Simulation summary

Formula & Space group & Case & Functional & Remark & Result \\
\hline
C$_8$H$_{18}$As$_2$O$_4$ & C2/m, no. 12 & at 4 GPa & HSE06+D3 & - & lattice constant a 12.29 Å; lattice constant b 6.426 Å; lattice constant c 7.465 Å; density 1.976 g/cm³; mean distance to the nearest neighbour 1.143 Å; shortest distance from As to its first shell of neighbours 1.501 Å \\
TaCrNi6 & Pmm2 & - & GGA-PBEsol & - & density of states within about 0.4 eV of the Fermi level 0.891 states/eV per atom; largest spin moment on one atom 1.424 μB \\
Sc$_4$As$_3$ & R$\bar{3}$m, no. 166 & at 4 GPa & PET-OMat-S (machine-learned potential) & - & volume 20.3 Å³ per atom \\
Na4AlGa3O8 & P1 & on the lattice of Cu4AlGa3O8 & r2SCAN+rVV10 & - & computed smallest direct gap 4.167 eV \\
BiAs$_5$S$_2$Te$_7$ & Cm, no. 8 & - & DFT-LDA & doubtful: the gap is so narrow that the bands may be inverted & hole mass (harmonic mean over directions) 0.203 m_e \\
RuNi2Ga & P4/mmm & on the lattice of FeNi2Ga & HISS & doubtful & magnetic moment 0.72 μB per atom \\
LaYAl$_2$O$_6$ & R32, no. 155 & - & HSE06@PBE & - & computed smallest direct gap 6.592 eV \\
Fe$_2$Al$_3$Ga & C2, no. 5 & on the lattice of Ru2Al3Ga & r²SCAN & - & elastic Debye temperature 504.7 K \\
Au2InPd7Sn2 & Cm & - & r2SCAN+rVV10 & - & computed band gap 0.00 eV \\
Nb$_6$CuAsP & P$\bar{6}$, no. 174 & +2.4% biaxial strain in the (0001) plane & GGA-PBEsol & - & density of states within about 0.2 eV of the Fermi level 0.888 states/eV per atom; energy relative to the unstrained cell 13.70 meV/atom; mean in-plane stress, positive in tension 5.574 GPa \\
Tl$_3$TeO$_3$F$_3$ & R3, no. 146 & - & AK13 & - & onset of strong absorption (10 per μm) 3.743 eV; reflectance at 589 nm 9.637 %; refractive index at 589 nm 1.900; extinction coefficient at 589 nm 0.000; refractive index at 193 nm 2.151; extinction coefficient at 193 nm 0.784 \\
NiPd$_5$Cd$_2$ & I4/mmm, no. 139 & - & PBEsol+SOC & - & magnetic moment 0.13 μB per atom \\
ScPdSn & P$\bar{6}$2m, no. 189 & -2% uniaxial strain along [0001] & AM05 & - & density of states within about 0.2 eV of the Fermi level 0.408 states/eV per atom \\
TiNi3 & P63/mmc & - & r²SCAN & - & density of states within about 0.2 eV of the Fermi level 0.303 states/eV per atom \\
AgCu & R$\bar{3}$m, no. 166 & +1.5% uniaxial strain along [0001], other dimensions held & DFT-LDA & - & density of states within about 0.2 eV of the Fermi level 0.291 states/eV per atom; mean Fermi velocity 12.12 10⁵ m/s \\
yttrium orthoscandate & Pnma, no. 62 & - & r²SCAN & doubtful: two programs disagree under PBEsol & extinction coefficient at 193 nm 1.000 \\